DFT results

InAlSb2 (P-4m2) was studied in DFT-PBE, where its computed band gap equals 0.25 eV. Within TPSS, a 2D sheet of Hf3Se5S is found to have an electron effective mass of 0.36 m_e. Within DFT-r2SCAN, Ba2NiAs2O8 (C2/m) is found to have a largest spin moment on one atom of 1.700 μB. TaMoW2 (F-43m) (using the TaNbW2 cell parameters) was studied in DFT-PBEsol, where its mean distance to the nearest neighbour equals 2.776 Å and its mean distance from the Mo site to its 8 nearest neighbours equals 2.776 Å. NaCl-type LaS was studied in DFT-r2SCAN, where its density of states within about 0.2 eV of the Fermi level equals 0.544 states/eV per atom and its mean Fermi velocity equals 7.373 10⁵ m/s. NbPtSe2Te2 (Pm) was studied in DFT (LDA) (remark: doubtful: it includes the strain energy of another functional's geometry), where its formation energy equals -0.40 eV/atom. ordered Mg0.5Zn0.5O (P-4m2) (biaxially strained by +1.5% in the (001) plane, cell otherwise fixed) was studied in DFT-r2SCAN, where its energy relative to the unstrained cell equals 4.719 meV/atom and its mean in-plane stress, positive in tension equals 4.136 GPa. SnCd2ZnO4 (P3m1) was studied in DFT-PBEsol, where its volume equals 15.4 Å³/atom. Within DFT-r2SCAN, InGaNAs (R3m) is found to have a density of states within about 0.2 eV of the Fermi level of 0.075 states/eV per atom. Within MACE-MPA-0 (machine-learned potential), GeSi3 (P3m1) is found to have an elastic constant C44 of 42.40 GPa. Cd3HgZnTe5 (Cm) was studied in DFT-r2SCAN (remark: without LO-TO splitting), where its highest zone-center phonon equals 171 cm-1. Within DFT-PBE, Pb3Zn2SeTe4 (C2/m) is found to have a computed band gap of 0.37 eV.